Simulation summary

According to PBEsol, tetragonal NbTiLa<sub>2</sub>Ge<sub>2</sub> [P-4m2] (ε<sub>biax</sub> = +1% in the (001) plane) has a lowest optical phonon at the zone centre (negative if imaginary) of 73.71 cm⁻¹.

According to HISS, orthorhombic Ir<sub>4</sub>CaSrGe<sub>4</sub> [Cmmm] (ε<sub>biax</sub> = +1.5% in the (001) plane) has a lowest optical phonon at the zone centre (negative if imaginary) of 83.34 cm⁻¹.

At the SevenNet-0 (machine-learned potential) level, SnSb [R3m] (on the lattice of BiSb) shows a lowest optical phonon at the zone centre (negative if imaginary) of 93.64 cm⁻¹.

According to MACE-MPA-0 (machine-learned potential), rhombohedral BiInTe<sub>2</sub> [R3m] has a lowest optical phonon at the zone centre (negative if imaginary) of 39.30 cm⁻¹.

According to PBEsol, orthorhombic GaCa<sub>2</sub>Si<sub>3</sub> [Pmm2] has a lowest optical phonon at the zone centre (negative if imaginary) of -40.22 cm⁻¹.

At the PBEsol level, B6NP5 [P3m1] shows a lowest optical phonon at the zone centre (negative if imaginary) of 129.2 cm⁻¹.

According to PBEsol, rhombohedral Sn<sub>4</sub>NiIr [R-3m] has a lowest optical phonon at the zone centre (negative if imaginary) of 65.05 cm⁻¹.

According to PET-OMAD-S (machine-learned potential), monoclinic Rb<sub>4</sub>HCl<sub>2</sub>Br [P2/m] (uniaxial strain ε = +0.5% along [100]) has a lowest optical phonon at the zone centre (negative if imaginary) of 34.43 cm⁻¹.

According to LDA, hexagonal CdKP [P-6m2] has a lowest optical phonon at the zone centre (negative if imaginary) of 87.46 cm⁻¹.

At the r²SCAN level, cubic YLa<sub>3</sub>O [Pm-3m] (at a pressure of 0.5 GPa) shows a lowest optical phonon at the zone centre (negative if imaginary) of 87.43 cm⁻¹.

At the HSE06+D3(BJ) level, beta-V<sub>2</sub>O<sub>5</sub> (uniaxial strain ε = +2.4% along [100]) shows a lowest optical phonon at the zone centre (negative if imaginary) of 89.33 cm⁻¹.

According to HSE06, ScAgAlSn [Pmmm] has a lowest optical phonon at the zone centre (negative if imaginary) of 64.69 cm⁻¹.

At the PBEsol level, orthorhombic AlSe [Pnnm] shows a lowest optical phonon at the zone centre (negative if imaginary) of 51.87 cm⁻¹, a mean lattice thermal conductivity at 300 K of 7.512 W/(m K) and a mean lattice thermal conductivity at 300 K with a single isotope of each element of 7.783 W/(m K).

At the PET-OMAD-S (machine-learned potential) level, BaCuZn2 [R3m] shows a lowest optical phonon at the zone centre (negative if imaginary) of 51.89 cm⁻¹.

At the PET-OMat-S+D3(BJ) (machine-learned potential) level, CaCdSe2 [R-3m] shows a lowest optical phonon at the zone centre (negative if imaginary) of 91.74 cm⁻¹, a mean lattice thermal conductivity at 300 K of 2.083 W/(m K), a lattice thermal conductivity across the c axis at 300 K of 2.030 W/(m K), a lattice thermal conductivity along the c axis at 300 K of 2.190 W/(m K) and a mean lattice thermal conductivity at 300 K with a single isotope of each element of 2.103 W/(m K).

According to HSE06, tetragonal GaNi<sub>2</sub>CaSi [I4mm] has a lowest optical phonon at the zone centre (negative if imaginary) of 99.92 cm⁻¹.

At the PBEsol level, rhombohedral Al<sub>2</sub>InSc<sub>2</sub>N<sub>5</sub> [R-3m] (at a pressure of 4 GPa) shows a lowest optical phonon at the zone centre (negative if imaginary) of 103.1 cm⁻¹, a mean lattice thermal conductivity at 300 K of 14.19 W/(m K), a lattice thermal conductivity across the c axis at 300 K of 16.74 W/(m K), a lattice thermal conductivity along the c axis at 300 K of 9.077 W/(m K) and a mean lattice thermal conductivity at 300 K with a single isotope of each element of 14.20 W/(m K).

According to rigid-ion Morse (force field), Sc2TiO5 [Cmc21] has a lowest optical phonon at the zone centre (negative if imaginary) of 110.6 cm⁻¹.

According to r²SCAN, tetragonal AlRuMn [P4/nmm] has a lowest optical phonon at the zone centre (negative if imaginary) of 145.7 cm⁻¹.

According to r²SCAN, Ga2Al5P4Sb3 [R3m] (+1.5% biaxial strain in the (11-20) plane) has a lowest optical phonon at the zone centre (negative if imaginary) of 36.65 cm⁻¹.

At the HSE06 level, trigonal In<sub>2</sub>Ag<sub>2</sub>MgLa [P-3m1] shows a lowest optical phonon at the zone centre (negative if imaginary) of 45.25 cm⁻¹.

According to r²SCAN, tetragonal Cu<sub>2</sub>BaSe<sub>2</sub> [I4/mmm] has a lowest optical phonon at the zone centre (negative if imaginary) of 44.93 cm⁻¹.

According to PBEsol, monoclinic BaAs<sub>3</sub> [C2/m] (ε<sub>biax</sub> = -0.8% in the (001) plane) has a lowest optical phonon at the zone centre (negative if imaginary) of 41.06 cm⁻¹.

At the r²SCAN level, monoclinic Pt<sub>2</sub>Sn<sub>2</sub>S<sub>2</sub>Te<sub>5</sub>Se [Cm] (remark: doubtful: it relaxed to a cell whose proportions differ from the given one's by over 8%) shows a lowest optical phonon at the zone centre (negative if imaginary) of 55.50 cm⁻¹.

According to PBEsol, AgInSn [P2/m] has a lowest optical phonon at the zone centre (negative if imaginary) of 35.55 cm⁻¹, an electron-phonon coupling constant λ of 0.656 and an electrons' mean free path at 300 K of 7.686 nm.

According to PBEsol, monoclinic WO<sub>3</sub> [P2<sub>1</sub>/c] (ε = -3% along [100], all other strain components zero) has a lowest optical phonon at the zone centre (negative if imaginary) of 35.05 cm⁻¹.

According to PET-OMAD-S+D3(BJ) (machine-learned potential), tetragonal Be<sub>2</sub>SSe [I-42d] has a lowest optical phonon at the zone centre (negative if imaginary) of 153.5 cm⁻¹, a mean lattice thermal conductivity at 300 K of 68.06 W/(m K), a lattice thermal conductivity across the c axis at 300 K of 67.47 W/(m K), a lattice thermal conductivity along the c axis at 300 K of 69.23 W/(m K) and a mean lattice thermal conductivity at 300 K with a single isotope of each element of 89.61 W/(m K).

According to PBEsol, Sn2Si3Ge3 [Pm] (+1% uniaxial strain along [001]) has a lowest optical phonon at the zone centre (negative if imaginary) of 41.76 cm⁻¹.

According to r²SCAN, LiSiNO [Pmmn] has a lowest optical phonon at the zone centre (negative if imaginary) of 235.7 cm⁻¹, a mean electronic relative permittivity of 3.840 and a long-wavelength refractive index (mean over directions) of 1.960.

According to r²SCAN, Au5Sn [R32] (+1.5% uniaxial strain along [0001]) has a lowest optical phonon at the zone centre (negative if imaginary) of 30.49 cm⁻¹.

According to r²SCAN, trigonal In<sub>2</sub>Au<sub>2</sub>MgBa [P-3m1] has a lowest optical phonon at the zone centre (negative if imaginary) of 41.94 cm⁻¹.

At the HISS level, φ-In<sub>2</sub>Ag [I4/mcm] shows a lowest optical phonon at the zone centre (negative if imaginary) of 53.12 cm⁻¹.